Formula, System, Method, Remark, Gibbs energy of activation at 25 °C taken as the largest increase from the reactants or any preceding minimum [kJ/mol]
"H3PO4-assisted Si(NH2)3-NH2 + H2O reaction (aqueous Si–N cleavage, silicon nitride cluster model)", "3 extra explicit H2O, [etchant] = 1 M, associative alternative to the lowest pathway found", r²SCAN-D4/SMD//B3LYP-D4, this method missed its lab check; ωB97M-V's Si-N barriers are far below those from measured etch rates, 36.1